Calculated properties

Within HSE06+D3, tetragonal Al₂AuCuTe₄ (I4̄) is found to have a calculated smallest direct gap of 2.01 eV, a calculated density of 6.25 g/cm³ and an energy relative to competing phases of 14 meV per atom.
tetragonal Mg₄CuO₅ (I4/m) was studied in r2SCAN+U+rVV10, where its volume per atom equals 9.3 Å^3/atom.
Within r²SCAN, trigonal Al₃CuNi (P3̄m1) is found to have a compression modulus of 132 GPa.
The (100) surface plane of type-II clathrate Si was studied in r²SCAN, where its surface energy σ equals 1.21 J/m2. Experimentally, Si (diamond, Fd-3m) has a surface energy of 1.36 J/m² (single crystal, (100) face).
Within r2SCAN+rVV10, the (0001) surface of B8AsP (R3m) (remark: may be polar) is found to have a surface energy σ of 2.74 J/m2.
Within r²SCAN, cubic Bi₈Ba₇O₂₄ (Pm3̄m) is found to have a calculated E_g of 0.00 eV.
Within r²SCAN, rhombohedral Ti₄CaN₅ (R3̄m) is found to have a volume per atom of 10.2 Å^3/atom.
trigonal In₃ZnHo₂ (P3m1) was studied in r²SCAN, where its G-modulus equals 46 GPa and its Young modulus equals 114 GPa.
MoRe3B4 (P-3m1) was studied in r²SCAN, where its heat of formation equals -0.31 eV/atom.
cubic IrTe₃ (Im3̄) was studied in r2SCAN+rVV10, with independent particles, where its k_film(365 nm) equals 2.43 and its film n at 365 nm equals 2.89.
Within r2SCAN+rVV10, orthorhombic Bi₅Y₆Te₇ (C222) is found to have a largest principal plasma frequency of 5.77 eV and a plasma frequency spread Δω_p (max − min) of 5.00 eV.
Within r2SCAN's bands fitted to HSE06's (with spin-orbit coupling), cubic NbTaCu₆Te₈ (F4̄3m) (temperature: 900, bands: hse06, doping: 19) is found to have an E_g used (HSE06+SOC, < 0 for band overlap) of 1.55 eV.